Calculated properties

- pristine Cu(111) after an uptake of 1.5 H atoms nm⁻², recoil ejection of CuH from the surface, 4.856 eV outward recoil normal to the surface applied to all of CuH including shared ligands, one trajectory, 9 Cu-Cu and 2 H-Cu bonds to the surface, Cu 0.96 Å below the highest atom, A = 0.66 nm², T = 0 K: r2SCAN molecular dynamics rise of the CuH (at 13.99 fs) 0.520 Å, rise of the CuH (at 29.39 fs) 1.07 Å, rise of the CuH (at 44.79 fs) 1.56 Å, rise of the CuH (at 62.39 fs) 2.05 Å, rise of the CuH (at 82.19 fs) 2.51 Å, rise of the CuH (at 110.79 fs) 3.03 Å